DFT results

At the GGA-PBEsol level, BeHgMgSe3 in Imm2 shows an electron effective mass of 0.12 mₑ.